ordered Al₀.₂₅In₀.₇₅N [No. 8] by DFT-LDA => volume 14 Å³ per atom
NaBiZr₂O₆ [No. 146] by HSE06@PBE => calculated band gap 4.5 eV
NbVO₅ [No. 62] by GGA-PBEsol => longest distance from V to its first shell of neighbours 1.733 Å
Fe₅Ni [No. 12], +2.4% axial strain in the [010] direction by GGA-PBEsol => volume 11 Å³ per atom
FeCo3Ni [R3m] by r²SCAN => energy of formation 0.0 eV per atom
SnZnSSe, 2D form by GGA-PBE (remark: doubtful) => ionization potential 5.3 eV
zinc-blende CuCl by HSE => calculated smallest direct gap 2.448 eV [expt.: band gap 3.3 eV (approximate)]
HfSiC₂ [No. 156] by HSEsol => calculated band gap 1.2 eV